A Zn atom (bonded to 4 O; 2.31 Å from the defect) at an O vacancy (charge +2; the missing O was bonded to 1 In and 3 Zn; nearest metals Zn at 2.0 Å, Zn at 2.3 Å, In at 2.6 Å, Zn at 2.7 Å and Zn at 3.3 Å) in In-Zn-O in the amorphous phase (In:Zn at. ratio 1:3) was studied in LAK on r2SCAN geometries (remark: such values missed their lab check; a learned potential made the glass), where its ⁶⁷Zn NQCC (C_Q) equals 41.9 MHz.